an O vacancy with added 2 F near the interface of amorphous Al2O3 on amorphous InGaZnO4, 0.7 Å into the amorphous InGaZnO4 from interface 2 by HISS (remark: one site in one model; not checked against measurements) => total detachment energy of 2 F to free atoms at unchanged charge state +1 10.30 eV, total detachment energy of 2 F to free atoms at unchanged charge state 0 10.93 eV
an O vacancy with added 2 F near the interface of amorphous SiO2 on amorphous InGaZnO4 (model 2), 1.8 Å into the amorphous SiO2 from interface 2 by HSE (remark: one site in one model; not checked against measurements) => total detachment energy of 2 F to free atoms at unchanged charge state 0 9.54 eV, Eb relative to 2 free F atoms (positive if bound), EF at the VBM of a-InGaZnO4 3.95 eV, total binding energy with respect to 2 isolated F atoms (positive = stable), Fermi level at the middle of the a-InGaZnO4 band gap 6.58 eV, binding energy of 2 F relative to free atoms (positive = bound), with the Fermi level at the conduction band minimum of amorphous InGaZnO4 9.20 eV
oxygen vacancy with 2 incorporated fluorine atoms near the interface of amorphous Al2O3 on amorphous InGaZn4O7, 0.1 Å into the amorphous Al2O3 from interface 1 by r²SCAN (remark: one site in one model; a nearby site is lower; a lower state of another sort isn't counted; a lower structure may be missing; not checked against measurements) => Eb relative to 2 free F atoms (positive if bound), EF at the VBM of a-InGaZn4O7 7.71 eV, total binding energy with respect to 2 isolated F atoms (positive = stable), Fermi level at the middle of the a-InGaZn4O7 band gap 9.04 eV, binding energy of 2 F relative to free atoms (positive = bound), with the Fermi level at the conduction band minimum of amorphous InGaZn4O7 10.36 eV